{"formula": "Fe2TiSi", "sg": "Fm-3m", "case": "compare: mixture", "xc": "PBEsol against the same mixture", "energy in PBEsol above the mixture of its competing phases [meV per atom]": -175}
{"formula": "CaNi₅Si₃", "sg": "Cmcm, No. 63", "case": "compare: mixture", "xc": "PBEsol against the same mixture", "energy in PBEsol above the mixture of its competing phases [meV per atom]": -2}
{"formula": "K₂CaY₂Se₅", "sg": "R3m, No. 160", "case": "compare: mixture", "xc": "PBEsol against the same mixture", "energy in PBEsol above the mixture of its competing phases [meV per atom]": 41}
{"formula": "TaRhP", "sg": "Pnma", "case": "compare: mixture", "xc": "PBEsol against the same mixture", "energy in PBEsol above the mixture of its competing phases [meV per atom]": -11}
{"formula": "V2Ni3Si", "sg": "R-3m", "case": "compare: mixture", "xc": "PBEsol against the same mixture", "energy in PBEsol above the mixture of its competing phases [meV per atom]": 46}
{"formula": "MgBe₄TeSe₄", "sg": "P2₁, No. 4", "case": "compare: mixture", "xc": "PBEsol against the same mixture", "energy in PBEsol above the mixture of its competing phases [meV per atom]": 42}
{"formula": "Li₃DyS₃", "sg": "Pm, No. 6", "case": "compare: mixture", "xc": "PBEsol against the same mixture relaxed again", "energy in PBEsol above the mixture of its competing phases [meV per atom]": 45}
{"formula": "YPdAs", "sg": "P-62m", "case": "compare: mixture", "xc": "PBEsol against the same mixture", "energy in PBEsol above the mixture of its competing phases [meV per atom]": -40}
{"formula": "La₂SbAs", "sg": "R3̄m, No. 166", "case": "compare: mixture", "xc": "PBEsol against the same mixture", "energy in PBEsol above the mixture of its competing phases [meV per atom]": 13}
{"formula": "NaCaC₉", "sg": "P3̄m1, No. 164", "case": "compare: mixture", "xc": "PBEsol against the same mixture", "energy in PBEsol above the mixture of its competing phases [meV per atom]": -13}
{"formula": "Tl2Hg3Se4", "sg": "C2/c", "case": "compare: mixture", "xc": "PBEsol against the same mixture", "energy in PBEsol above the mixture of its competing phases [meV per atom]": -17}
{"formula": "filled skutterudite CeFe₄P₁₂", "sg": "Im3̄, No. 204", "case": "compare: mixture", "xc": "PBEsol against the same mixture", "energy in PBEsol above the mixture of its competing phases [meV per atom]": -101}
{"formula": "KO₃", "sg": "I4/mcm, No. 140", "case": "compare: mixture", "xc": "PBEsol against the same mixture", "energy in PBEsol above the mixture of its competing phases [meV per atom]": -7}
{"formula": "Cu₂MnO₄", "sg": "Imma, No. 74", "case": "compare: mixture", "xc": "PBEsol against the same mixture", "energy in PBEsol above the mixture of its competing phases [meV per atom]": 27}
{"formula": "Al₅C₃N", "sg": "P6₃mc, No. 186", "case": "compare: mixture", "xc": "PBEsol against the same mixture", "energy in PBEsol above the mixture of its competing phases [meV per atom]": 50}
{"formula": "AlB2-type TaB₂", "sg": "P6/mmm, No. 191", "case": "compare: mixture", "xc": "PBEsol against the same mixture", "energy in PBEsol above the mixture of its competing phases [meV per atom]": 33}